Computed values

formula & symmetry & system & method & remark & result \\
\hline
ThZn2 & P6/mmm & - & LAK & doubtful & mean Fermi velocity 3.523 10⁵ m/s \\
Ti3Zn & Pm-3m, #221 & - & TPSS & doubtful & mean Fermi velocity 1.879 10⁵ m/s \\
LaZrBr2 & R3m, #160 & +1% biaxial strain in the (0001) plane & PBE+D3(BJ) & - & mean Fermi velocity 0.980 10⁵ m/s; energy relative to the unstrained cell 1.357 meV/atom; mean in-plane stress, positive in tension 0.716 GPa \\
Mg2TlGa & F-43m, #216 & - & PBEsol+D3 & doubtful & mean Fermi velocity 9.576 10⁵ m/s \\